w-AlN, Re at the Al position
functional: HSE06
zero-phonon line for hole capture in charge state 0: 3.21 eV
structural relaxation energy after a defect of charge 0 captures a hole: 0.69 eV
average phonon energy for hole capture in charge state 0: 81 meV
lower limit on the Huang–Rhys factor for hole capture by a center of charge 0: 8.5
classical hole capture barrier (q = 0): 2.29 eV
luminescence band maximum for radiative capture of a hole by the defect with charge 0: 2.52 eV

vacancy-compensated Ca-doped Pca2₁ ZrO₂, Ca on 3.12% of cation sites and vacancies on 1.56% of O sites, (001) layer, -1% biaxial strain, one quasi-random Zr₃₁CaO₆₃ structure, lowest polarization-inversion path found with no constraint on the path, 32 formula units
functional: HSE06 on r2SCAN+rVV10 geometries
computed band gap (at the transition state): 5.5 eV

pristine (111) facet of Au, ordered monolayer of the phosphonic acid C4H11O3P (R-PO(OH)2 → RPO3H* + ½ H2, R = butyl), areal density 3.43 nm⁻², 1-molecule supercell
functional: r2SCAN+rVV10 on rev-vdW-DF2 geometries
remark: this kind of calculation missed its lab check; such changes were mostly too negative; without the herringbone reconstruction
ΔWF upon coating: -0.67 eV

pristine ruthenium (0001) substrate, C atom (in C6H7; bonded to H and 2 C, and to Ru of the surface; one of 4 alike) of reacted Pt(MeCp)Me3 (split into C2H6Pt (on Ru), C6H7 (on Ru) and CH3 (on Ru)), 0.99 nm⁻² coverage
functional: RPBE ΔSCF on r2SCAN+rVV10 geometries
remark: not checked against measurements; other products may be lower
core-level C 1s binding-energy shift (relative to C bonded to H, 2 C and Pt in gaseous Pt(MeCp)Me3, 1.41, 1.43 and 2.33 Å from its heavy neighbours, after adding the adsorbate-free surface's work function): -1.23 eV

gas-phase reaction BH2Br → BBr + H2
functional: transition-state theory on r2SCAN-D4//PBE0-D3(BJ) with Lindemann falloff
remark: the same calculation in ωB97M-V missed its lab check on main-group rates; the program warned about an electronic state
log10 of the rate constant in s⁻¹ at 300 °C in 100 Pa of N₂: -21.7

monoclinic HfO₂ [P2₁/c], Ti–N complex (Ti_Hf–Nᵢ), C1-symmetric defect with net charge +1
functional: HSE06 at r2SCAN's lattice
average N–O bond length over 2 bonds to the defect N: 1.424 Å

SrTiO₃ (perovskite, 8 f.u. cell, 1 Mg in place of Sr), stress-free, space group Amm2, pseudocubic axes a ≤ b ≤ c
functional: PBEsol
remark: not checked against measurements; omits the quantum motion that keeps real SrTiO3 non-polar; includes local shifts around the defects
mean Ti polar displacement ⟨u_a⟩: 0.000 Å
average Ti polar off-centering along b: 0.115 Å
mean Ti polar displacement along the c axis: 0.115 Å

PtSi [Pnma], (101) surface, outer planes as cut: Pt/Pt/Pt2/Si at depths of 0.0/0.1/1.6/1.8 Å, axes: 5.7 × 3.6 × 6.0 Å
functional: optB88-vdW//rev-vdW-DF2
remark: not checked against measurements
surface energy per unit area (at mid-range chemical potentials): 2.5 J/m²

InP [F4̄3m], Sb_In at the (111) CTB, rotational twin, 0 charge state, energy at its bulk site set to zero
functional: HSE06 on r2SCAN geometries (VASP)
remark: not checked against measurements
E_site (hexagonal stacking, 1.3 Å from the fault midplane toward the anion face): -0.027 eV
relative energy of the site with local cubic stacking 2.1 Å from the fault midplane on the cation-face side: -0.070 eV

H-loss channel forming CuF⁻ in DEA to gaseous CuHF
functional: B2GP-PLYP-D3(BJ)//ωB97X-D3(BJ)
remark: not checked against measurements
0 K thermochemical threshold energy: 0.05 eV

amorphous WO₃ surface bearing 4.1 OH groups per square nanometer, a model of the native oxide on W metal, reaction Ru(C6H6)(chd) → C12H13Ru* + H* (by C-H scission; Ru(C6H6)(chd) = (benzene)(1,3-cyclohexadiene)ruthenium), 1.46 nm² surface unit cell
functional: r2SCAN+rVV10
remark: not checked against measurements; one patch of a glass that a learned potential made
reaction energy to the adsorbed products, relative to the separated reactants: -0.07 eV

diamond cubic Si [Fd-3m], N on Si's site next to Zn on Si's site, charge 0, spin 1/2, about Cs symmetry, nucleus: N with 3 Si at 1.90 Å, part of the defect, 4.1 Å from the atom with the most spin
functional: DD-PBE0 on HSE06 geometries
isotropic hyperfine parameter A_iso of ¹⁴N: -0.32 MHz
dipolar hyperfine coupling T of ¹⁴N (A∥ = A_iso + 2T): 0.43 MHz
¹⁴N nuclear quadrupole coupling constant: -2.10 MHz
net spin within the atom's Voronoi cell: 0.006 electrons

amorphous In-Ga oxide (In:Ga = 3:1), O atom (bonded to 2 In and 1 Ga; 3.25 Å from the defect) at an O vacancy (charge 0; the missing O was bonded to 1 In and 2 Ga; nearest metals Ga at 1.6 Å, Ga at 1.9 Å, In at 2.0 Å, Ga at 3.2 Å and In at 3.2 Å)
functional: r2SCAN
remark: such values missed their lab check; a learned potential made the glass
¹⁷O C_Q: 4.22 MHz
EFG asymmetry parameter η: 0.02

4-atom Ir nucleus on a Ta(110) substrate, putative global minimum, unreacted with the surface
functional: RPBE
remark: the same calculation in r2SCAN+rVV10 missed its lab check
binding energy per atom relative to isolated adatoms (positive = bound): -0.17 eV
ΔE for detaching one adatom to infinite separation on the surface: -0.12 eV
formation energy per metal atom (reference: bulk metal): -0.91 eV
energy released per atom on forming the adsorbed cluster from free gas-phase atoms (positive if exothermic): 7.44 eV

rock-salt MgO, Sr at the Mg position, uncharged defects, concentration 1×10^20 cm^-3
functional: r2SCAN + T-matrix and Boltzmann transport
remark: this method missed its lab check
phonon thermal conductivity at 300 K with the defect's mass mismatch but unchanged force constants: 44.6 W/m·K
lattice thermal conductivity κ_L at 300 K including only the force-constant perturbation of the defect: 42.9 W/m·K

aqueous cleavage of the Ga-O bond of Ga(OH)2(H2O)-OSn(OH)3 (a cluster model of an oxide of In, Ga, Zn or Sn, such as IGZO or ITO) by HF2⁻, 3 added explicit waters, c(etchant) = 1 mol/L, via initial addition of the new group to the metal
functional: ωB97M-V/C-PCM//B3LYP-D4
remark: this method missed its lab check; the metal has fewer neighbors than in many solids, so may react far more easily than its film; the metal may hold too few waters; ωB97M-V's barriers on metals are below measured ones; forms with a further bridge, which can be much lower, were left out
Gibbs free energy of activation ΔG‡ at 25 °C for the greatest climb from the reactants or any previously reached minimum: 20.9 kJ/mol
lg(k/s⁻¹) per bond from Eyring theory at 25 °C and c(etchant) = 1 mol/L: 9.1

4H-SiC, As at the Si position, 4H polytype, quasicubic silicon site, +1 charge state
functional: HSE06
distance between As and its 4 nearest C neighbours: 1.91 Å
As–C bond-stretching stiffness for each of the 4 C atoms closest to As: 11.9 eV/Å²

H-occupied O vacancy in amorphous In-Ga oxide with In:Ga = 1:2, avg. over sites
functional: r2SCAN
remark: a learned potential made the glass; not checked against measurements
lowest single-jump barrier, M–H → M′–H, charge +1: 1.37 eV
lowest elementary-step barrier for H leaving a metal to become a hydroxyl, charge +1: 1.22 eV

Cl_O defect in a-In-Zn-O (In/Zn = 1/5), at an O site with original Zn–O bonds of 2.00 and 2.11 Å and In–O bonds of 2.15 and 2.21 Å
functional: DD-PBE0
remark: a learned potential made the glass; not checked against measurements; one site in one model
ΔE for filling V_O with ½Cl₂ (q = 0 → +1, E_F = E_CBM, negative if favorable): -1.70 eV
ΔE for filling V_O with ½Cl₂ (q = +2 → +1, E_F = E_CBM, negative if favorable): -1.94 eV

a-InGaZnO₄ model prepared by cooling at 3 K/ps, O atom (of a hydroxyl; neighbours Ga at 1.95 Å (which has 5 O), In at 2.14 Å (6 O); H at 0.982 Å; 0.98 Å from the defect) at interstitial H (charge +1; as a hydroxyl; nearest metals Ga at 2.3 Å, Ga at 2.7 Å, In at 2.8 Å, Zn at 2.9 Å and In at 3.0 Å)
functional: LAK ΔSCF on r2SCAN geometries
remark: a learned potential made the glass; includes a lasting rearrangement of the glass; without the cell's charged background, about 0.2 eV higher per unit of positive charge
ΔBE(O 1s) relative to the O mean in the defect-free film: 1.02 eV

Si-terminated tetragonal MoSi₂(112) with B substituted for one first-layer Si atom, B displaced from the lattice site after relaxation
functional: r2SCAN+rVV10 on rescaled rev-vdW-DF2 geometries
remark: the same calculation in rev-vdW-DF2 missed its lab check on pure metals
substitutional incorporation energy (B source: gaseous BH₃ minus 3/2 H₂, Si sink: crystalline Si): -0.51 eV
seg. energy (ref. like site at depth 4.4 Å, negative favors this site): -1.37 eV

reaction Ti(N(CH3)2)3(Cp)* → Ti(N(CH3)2)3* + (Cp)* on Al-terminated γ-TiAl(110)
functional: rev-vdW-DF2
remark: this method missed its lab check; no saddle, and the path may rise further
maximum energy along the proposed reaction path, relative to the adsorbed reactant: 0.65 eV
maximum energy along the proposed reaction path, relative to the gas-phase reactant: -0.40 eV

gas-phase ion-pair formation e⁻ + BMe2(OiPr) → BMe2⁺ + OiPr⁻ + e⁻
functional: r2SCAN-D4//ωB97X-D3(BJ)
remark: not checked against measurements
0 K thermochemical threshold energy: 9.98 eV

solid Ta(iPr-famd)(NMe2)3(N3), crystal of discrete molecules, P212121, 4 f.u. per primitive cell
functional: r2SCAN+rVV10//rev-vdW-DF2
remark: the same calculation in rev-vdW-DF2 missed its lab check on differences between like compounds
E_sub (no ZPE or thermal corrections): 134.5 kJ/mol
ΔH_sub(298 K) estimated as ΔE_static − 2RT: 129.5 kJ/mol